{"compound": "CsMgP", "space_group": "P4/nmm", "method": "TASK", "calculated electronic band gap [eV]": 2.88}
{"compound": "RbScO2", "space_group": "I-42d, tetragonal", "method": "HISS", "calculated electronic band gap [eV]": 5.74}
{"compound": "tricopper silicide (Cu3Si)", "space_group": "Pm-3m, cubic", "method": "HSE03", "calculated electronic band gap [eV]": 0.00}
{"compound": "Sc4AsSe4", "space_group": "I4/m", "system": "(110) surface, 18.0 Å film", "method": "HSE", "calculated electronic band gap [eV]": 0.00}
{"compound": "Au3Ag2CuIn2", "space_group": "Cm", "method": "vdW-DF3-opt1", "calculated electronic band gap [eV]": 0.00}
{"compound": "Ni3Pt", "space_group": "P63/mmc, hexagonal", "method": "PBEsol+SOC", "calculated electronic band gap [eV]": 0.00}
{"compound": "CoCu2", "space_group": "P2/m, monoclinic", "system": "(001)-oriented surface, film thickness 18.5 Å", "method": "HSEsol", "calculated electronic band gap [eV]": 0.00}
{"compound": "RuWO5", "space_group": "Pmma, orthorhombic", "system": "(100)-oriented surface, film thickness 9.6 Å", "method": "HSE", "calculated electronic band gap [eV]": 0.00}
{"compound": "Hf2NbAg", "space_group": "P4/mmm, tetragonal", "system": "(110)-oriented surface, film thickness 7.1 Å", "method": "HSE", "calculated electronic band gap [eV]": 0.00}
{"compound": "Ca4Mg", "space_group": "I4/m, tetragonal", "system": "(110)-oriented surface, film thickness 20.3 Å", "method": "r²SCAN", "calculated electronic band gap [eV]": 0.00}
{"compound": "Ca2HfO4", "space_group": "Pbam", "method": "HISS", "calculated electronic band gap [eV]": 6.30}
{"compound": "rutile vanadium dioxide", "system": "(110)-oriented surface, film thickness 6.4 Å", "method": "HSE", "remark": "doubtful", "calculated electronic band gap [eV]": 1.91, "measured": "bulk VO2 (P21/c): band gap 0.6 eV"}
{"compound": "Na3MoO3F3", "space_group": "R3", "method": "vdW-DF3-opt1", "calculated electronic band gap [eV]": 3.95}
{"compound": "ScPO3", "space_group": "R3m, rhombohedral", "method": "HSE", "calculated electronic band gap [eV]": 5.03}
{"compound": "Sr5CaSe6", "space_group": "P-62m", "method": "HSE", "calculated electronic band gap [eV]": 2.65}
{"compound": "Cs3RbBr4F4", "space_group": "Amm2", "method": "RS-DDH", "calculated electronic band gap [eV]": 5.62}